Computed values

rev-vdW-DF2 predicts that the band of the Sn-H stretch of SnH3 bonded to Si (the higher in wavenumber of 2 such; one mode per cell) at the reacting site after the step SnH4(g) → SnH3* + H* (at the two atoms of one dimer (bare Si and bare Si)) on clean 2×1-reconstructed Si(001) surface (supercell cross-section 2.4 nm²) (remark: not checked against measurements; the product may have lower forms) has an out-of-plane IR intensity per cell of 63 km/mol. PBEsol predicts that the band of the bend of CH bonded to two C and Hf (the 2nd highest in wavenumber of 6 such; one mode per cell) at the reacting site after the step O-Hf(C5H5)(NMe2)2* → O-HfH(C5H5)(NMe2)* + MeN=CH2 (earlier: HfCp(NMe2)3 binds at O-H and loses NMe2 as HNMe2) on alpha-cristobalite SiO2 (101) surface carrying 4.9 × 10¹⁴ single silanols/cm² (supercell cross-section 1.6 nm²) (remark: not checked against measurements; the product may have lower forms; rough, from few k-points) has an IR intensity per cell summed over both in-plane directions of 0.5 km/mol.